Mg2Ir3Ge2 (R-3m, no. 166)
functional: DFT-r2SCAN
nearest neighbours (Ir–Ge): 2.48 Å
nearest neighbours (Mg–Ir): 2.74 Å

Fe3Ir13 (Amm2, no. 38)
functional: DFT-r2SCAN
calculated band gap: 0.00 eV